First-principles data

r²SCAN+D3(BJ) run on Ga3In3S2Se4 [Cm, No. 8], sheet, thickness of 2 layers (remark: doubtful) finished: ionization energy = 5.98 eV
HSEsol run on Cd2HgSeTe2 [P3m1], (11-20) surface, 9.0 Å film finished: ionization energy = 5.81 eV
HSE06@PBE run on ordered MoS1.5Se0.5 [Pm, No. 6], sheet, thickness of 2 layers (remark: doubtful) finished: ionization energy = 5.51 eV
PBE+D3 run on β-Si3N4(0001), film thickness 7.3 Å finished: ionization energy = 5.67 eV